CuInW2O8 [C2/c] by DD-r²SCANH with spin-orbit coupling → calculated VBM–CBM gap 1.60 eV
Cs₂Mg₂W₃O₁₂ [P2₁3, cubic] by DFT (r2SCAN) → formation energy per atom -2.56 eV atom⁻¹
LaTeCl [Pnma, orthorhombic] by optB86b-vdW → density ρ 5.98 g/cm^3, energy above the convex hull of competing phases -25 meV per atom
Ba₆ZrS₈ [Fm3̄m, cubic] by hybrid DFT (HSE06) → calculated VBM–CBM gap 3.18 eV
Sc3AsS2 [P-3m1] by DFT (r2SCAN) → B_0 99 GPa
ZnBe3Se4 [R3m], temperature: 300 by DFT (PBEsol) → lattice thermal conductivity along the most conductive direction at 300 K from the Boltzmann transport equation with PBEsol 32.09 W/(m K), orientation-averaged κ_ph at 300 K with all elements monoisotopic, from PBEsol Boltzmann transport 33.17 W/(m K), 4ph share of the total scattering rate of heat-carrying phonons in a PBEsol phonon BTE calculation at 300 K 11.9 %, mean free path at which the normalised cumulative κ_ph reaches 0.5 at 300 K in PBEsol BTE calculations 79.3 nm, phonon thermal conductivity in the a direction at 300 K from the BTE with PBEsol force constants 32.09 W/(m K), κ_L along b at 300 K (BTE, PBEsol) 32.09 W/(m K)
TiW₄ (001) [C2/m, monoclinic] by DFT (r2SCAN) → surface energy 3.41 J m⁻²
Pb₄Zr₃TeO₁₃ [R3m, rhombohedral] by r²SCAN+rVV10 → density ρ 7.78 g/cm^3, energy above the convex hull of competing phases 4 meV per atom, cohesive energy per atom 5.71 eV atom⁻¹